* polar Pca2₁ HfO2 with cation-site fractions of 3.12% Sr and 3.12% W, zero external stress, random alloy modelled by one Hf30SrWO64 SQS: LDA one third of the trace of the static dielectric tensor at fixed strain 22.1, static dielectric constant along the long a axis at fixed strain 19.9, static relative permittivity εr along the b axis at constant strain 24.4, static dielectric tensor component ε33 at fixed strain, with 3 along the polar axis c 22.0
* S diffusion along the Rh(111)/N-terminated WC-type TaN(0001) coincidence interface, surface cell ratio 16:13, misorientation 13.9°, ε1 = 1.5% and ε2 = 1.5% in TaN: PBEsol (remark: the same calculation in r2SCAN missed its lab check; an idealized interface) segregation energy from the Rh lattice interior, most stable bulk site as reference (negative = stable segregation) -1.24 eV
* Ge_DB (three Ge neighbors) in the vicinity of the interface between N-containing GeO2 and Ge(001), 0.9 Å into the Ge from interface 2, total charge 0, reaction: Ge• + H2 → Ge-H + H: RPBE (remark: one path at one site in one model; not checked against measurements) reaction energy from isolated reactants to isolated products 1.99 eV
* molybdenum disilicide (#139), H interstitial defect (H(i)), 1 bar H2 atmosphere, in the absence of compound formation: r²SCAN+rVV10 on rescaled r²SCAN geometries (remark: not checked against measurements) common logarithm of the equilibrium H-to-host atom ratio in solid solution at 100 °C -20.0, common logarithm of the equilibrium H-to-host atom ratio in solid solution at 400 °C -12.6, common logarithm of the equilibrium H-to-host atom ratio in solid solution at 800 °C -9.2
* F-decorated V_O near the interface between the (001) face of monoclinic HfO2 and amorphous SiO2, in the amorphous SiO2, 2.0 Å away from interface 1: HISS (remark: one site in one model; shallow levels aren't counted) favoured charge state with the Fermi level at the valence band edge of monoclinic HfO2 1 e, most stable charge state with the Fermi level at the conduction-band minimum of monoclinic HfO2 -1 e
* amorphous 3:2:1 indium-gallium-zinc oxide, O atom (bonded to 1 In and 2 Ga; 2.44 Å from the defect) at an O vacancy (charge +2; the missing O was bonded to 1 In, 2 Ga and 1 Zn; nearest metals In at 2.3 Å, Zn at 2.4 Å, Ga at 2.6 Å, Ga at 2.7 Å and Ga at 3.1 Å): r2SCAN (remark: not checked against measurements; a learned potential made the glass; without the cell's charged background, about 0.2 eV higher per unit of positive charge; with the core hole its sign may differ) initial-state O 1s core-level binding energy shift relative to the O average in the defect-free film -0.03 eV, initial-state oxygen 1s core-electron binding energy minus that of the same atom without the defect -0.28 eV
* bare GaN(10-10), O atom (in C6O5W; bonded to C; 5.1 Å above the adsorbate-free surface's top heavy atom; one of 2 alike) of reacted W(CO)6 (split into C6O5W (on Ga and N) and O (on Ga)), coverage 1.01 per nm²: r²SCAN on r²SCAN+rVV10 geometries (remark: other products may be lower) Bader atomic charge q(O) in the electronic ground state -1.13 e, QTAIM charge of O in the presence of the core hole, including the hole's charge -0.68 e, extra electrons in the adsorbate's Bader volumes with the core hole relative to the ground state (overestimate of charge transfer) 0.35, initial-state ΔBE(O 1s) range across like atoms (max − min) 0.25 eV
* heavily doped CdTe (F-43m) with 6.25% substitution of Te by As ([As] = 9.0×10²⁰ cm⁻³), neutral dopants in a periodic supercell, lattice constants fixed at the undoped r2SCAN+rVV10 values, without SOC: LAK on r²SCAN geometries (remark: not checked against measurements) shift of the valence band maximum on doping, referenced to the host atomic cores 0.125 eV, retained spectral weight at the valence band maximum (VBM) 94 %, As character of the VBM 8.6 %, conduction-band shift ΔEc relative to the undoped crystal, aligned at the host cores 0.028 eV, unfolded weight at the conduction band edge Ec 100 %, As-projected weight of the conduction-band edge 3.0 %